First-principles data

r²SCAN+rVV10 run on (001)-oriented polar orthorhombic Hf0.5Zr0.5O2 (space group Pca2_1) between short-circuited titanium-terminated TiN(111) electrodes, 8 cation planes thick, ordered alloy, rock-salt TiN strained to fit the film, abrupt single-domain model, polarization counted from cubic fluorite, with Ti in place of all the outermost cations at its top interface (remark: not checked against measurements; sensitive to spin; electrons in the film probably pin an interface's barrier) finished: difference between the polarities in the two interfaces' mean electron barrier (polarized up minus down) = -0.08 eV
RPBE on r²SCAN+rVV10 geometries run on orthorhombic (Pca2_1) Hf0.5Zr0.5O2(001) ferroelectric capacitor with Mo(110) electrodes at zero bias, 8 cation planes, ordered alloy film, bcc Mo strained in-plane to the film, monodomain with abrupt interfaces, P from cubic fluorite, top electrode's first atomic layer swapped entirely for Al (remark: not checked against measurements; an electrode reconstructed) finished: difference between the polarities in the two interfaces' mean electron barrier (polarized up minus down) = -0.34 eV, energy difference between the polarities (polarized up minus down) = 0.41 J/m²
RPBE on r²SCAN+rVV10 geometries run on (001)-oriented polar orthorhombic Hf0.5Zr0.5O2 (space group Pca2_1) between short-circuited oxygen-terminated RuO2(100) electrodes, 8 cation planes thick, ordered alloy, rutile RuO2 strained to fit the film, abrupt single-domain model, polarization counted from cubic fluorite, with 1 O added for each outermost cation at its top interface (remark: not checked against measurements; carriers spilled into the film in r2SCAN+rVV10, so barriers and fields reflect a pinned band edge, not the interface; sensitive to spin) finished: difference between the polarities in the two interfaces' mean electron barrier (polarized up minus down) = 1.29 eV
r²SCAN+rVV10 run on a shorted capacitor of wurtzite Al0.67Sc0.33N (0001) between Mo(110) electrodes, 8 cation planes thick, ordered alloy with zigzag chains of the rarer cation, bcc Mo strained to fit the film, abrupt single-domain model, with W in place of the metal of the electrode's first plane at its top interface (remark: not checked against measurements) finished: difference between the polarities in the two interfaces' mean electron barrier (polarized up minus down) = 0.07 eV, energy difference between the polarities (polarized up minus down) = -0.26 J/m², voltage on the top electrode that makes both polarities equally stable (to first order) = 0.12 V
PBEsol on r²SCAN+rVV10 geometries run on short-circuited Pt(111)/Hf0.5Zr0.5O2(111)/Pt(111) capacitor with the film in the ferroelectric Pca2_1 phase, 6 cation planes thick, ordered alloy, fcc Pt strained to fit the film, abrupt single-domain model, polarization counted from cubic fluorite, with 1 O removed for each outermost cation at its top interface (remark: not checked against measurements; an electrode reconstructed) finished: difference between the polarities in the two interfaces' mean electron barrier (polarized up minus down) = -0.28 eV, energy difference between the polarities (polarized up minus down) = 0.67 J/m²
r²SCAN+rVV10 run on a shorted capacitor of wurtzite Al0.67Sc0.33N (0001) between Ti-ended TiN(111) electrodes, 8 cation planes thick, ordered alloy with zigzag chains of the rarer cation, rock-salt TiN strained to fit the film, abrupt single-domain model, with Pt in place of the metal of the electrode's first plane at its top interface (remark: not checked against measurements; the electrode is strained by up to 5.6%; an electrode reconstructed) finished: difference between the polarities in the two interfaces' mean electron barrier (polarized up minus down) = -0.20 eV, energy difference between the polarities (polarized up minus down) = -1.94 J/m², voltage on the top electrode that makes both polarities equally stable (to first order) = 0.86 V
RPBE on r²SCAN+rVV10 geometries run on wurtzite Al0.67Sc0.33N(0001) capacitor with short-circuited Pt(111) electrodes, 8 cation planes thick, ordered alloy with zigzag chains of the rarer cation, fcc Pt strained to fit the film, single domain, with In in place of all the outermost cations at its top interface (remark: not checked against measurements; a band edge is near the Fermi level in r2SCAN+rVV10, so carriers may spill into the film; an interface reacted) finished: difference between the polarities in the two interfaces' mean electron barrier (polarized up minus down) = 0.37 eV